DFT results

lithiowodginite (LiTa3O8) by DFT (r2SCAN) -> percent change of axes for 1 percent of volume (a) 0.32, percent change of axes for 1 percent of volume (b) 0.38, percent change of axes for 1 percent of volume (c) 0.30
K3ZrIr2O9 in P63/mmc by DFT (r2SCAN) -> rms displacement along one axis at 298 K (K) 0.113 Å, rms displacement along one axis at 298 K (Zr) 0.067 Å, rms displacement along one axis at 298 K (Ir) 0.060 Å, rms displacement along one axis at 298 K (O) 0.089 Å
InAlO3 (indium aluminum oxide) in R-3, 300 K by DFT (r2SCAN) -> cubic forces at classical thermal displacements percent of harmonic 13, four phonon percent of heat carrying phonons scattering 3, tunnelling percent of conductivity 3
zirconium(I) bromide (ZrBr) in R-3m by r²SCAN+rVV10 -> nearest neighbours (Zr–Br) 2.77 Å
Ag2In2Se3S in C2, free holes by HSE06 + spin-orbit coupling -> Seebeck coefficient at 600 K (doping 1e+18 per cm³) 594 μV/K, Seebeck coefficient at 600 K (doping 1e+19 per cm³) 399 μV/K, Seebeck coefficient at 600 K (doping 1e+20 per cm³) 226 μV/K, Seebeck coefficient at 600 K (doping 1e+21 per cm³) 103 μV/K
calcium indium oxide (CaIn2O4) in Fd-3m, n-type carriers by HSE06 + spin-orbit coupling -> Seebeck coefficient at 600 K (doping 1e+18 per cm³) -437 μV/K, Seebeck coefficient at 600 K (doping 1e+19 per cm³) -244 μV/K, Seebeck coefficient at 600 K (doping 1e+20 per cm³) -87 μV/K
Pb4Fe3O8Cl in P4/mmm by r²SCAN+U -> energy above hull 19 meV/atom, density 8.14 g/cm³, formation energy with spin-orbit coupling -1.427 eV/atom [experiment: density = 7.7 g/cm³ (hematophanite)]
Ho2Mo2C3 (holmium molybdenum carbide) in C2/m, free holes by r²SCAN + spin-orbit coupling (remark: The undoped crystal's own electrons and holes change the coefficient by 10 μV/K or more up to 10²¹ per cm³ at 300 K, up to 10²¹ at 600 K and up to 10²¹ at 900 K, and the second set's often at heavier doping and lower temperature too. Those values, of which some even have their sign reversed, hang on the overlap, and on giving electrons and holes the same relaxation time. r2SCAN can close a real gap) -> Seebeck coefficient at 600 K (doping 1e+18 per cm³) -15 μV/K, Seebeck coefficient at 600 K (doping 1e+19 per cm³) -15 μV/K, Seebeck coefficient at 600 K (doping 1e+20 per cm³) -14 μV/K, Seebeck coefficient at 600 K (doping 1e+21 per cm³) -7 μV/K
LaY7O12 (lanthanum yttrium oxide) in C2/c, 600 K by DFT (r2SCAN) -> frequency below which heat is carried (50%) 53 cm-1, frequency below which heat is carried (90%) 154 cm-1
brannerite-type zinc metavanadate by DFT (r2SCAN) -> electronic permittivity 5.31, ionic permittivity 13.6, refractive index 2.30, birefringence 0.273, reflectance below the gap 0.156, electronic polarisability 14.1 Å³ per formula unit
AgFe2F8 (silver iron fluoride) in C2/m by r²SCAN+U and HSE06 -> strongest infrared line 488 cm-1, strongest infrared line's intensity 958 km/mol, total infrared intensity 4036 km/mol, highest polar longitudinal frequency 663 cm-1
SrMgF4 in Cmcm, holes by HSE06 + spin-orbit coupling (remark: The holes are so heavy that they may hop rather than move in bands, which the calculation assumes) -> Seebeck coefficient at 600 K (doping 1e+18 per cm³) 871 μV/K, Seebeck coefficient at 600 K (doping 1e+19 per cm³) 672 μV/K, Seebeck coefficient at 600 K (doping 1e+20 per cm³) 474 μV/K, Seebeck coefficient at 600 K (doping 1e+21 per cm³) 276 μV/K
chalcopyrite BeSnN2, 300 K by DFT (r2SCAN) -> frequency below which heat is carried (50%) 82 cm-1, frequency below which heat is carried (90%) 175 cm-1
CdVO3 (cadmium vanadium oxide) in Pnma by r²SCAN+U and HSE06 -> strongest infrared line 570 cm-1, strongest infrared line's intensity 891 km/mol, total infrared intensity 3683 km/mol, highest polar longitudinal frequency 964 cm-1
cubic rubidium magnesium trifluoride by DFT (r2SCAN) -> highest polar longitudinal frequency 507 cm-1
Y3RuO7 (yttrium ruthenium oxide) in Amm2, 300 K by DFT (r2SCAN) -> lattice thermal conductivity 2.3 W/(m K), isotopically pure lattice thermal conductivity 2.3 W/(m K), lattice thermal conductivity in 100 nm grains 1.9 W/(m K), lattice thermal diffusivity 0.91 mm²/s, isochoric heat capacity 2.56 MJ/(m³ K), heat capacity weighted anharmonic linewidth percent of frequency 5.6